{"compound": "Rb₂NbF₂Br₄", "space_group": "C2/m", "method": "DFT (PBEsol)", "mean atomic volume [Å³/atom]": 29.1}